DFT results

hcp yttrium (P6_3/mmc), +1.5% (0001) biaxial strain
functional: AM05
wavenumber of the lowest-lying optical phonon at the Brillouin zone centre (negative if imaginary): 93.71 cm^-1